crystal; functional; energy relative to the starting structure [eV]
Si: the Si(001) surface with 1 C, 1 O and 1 H added, structure e5b9de; PBEsol; 1.27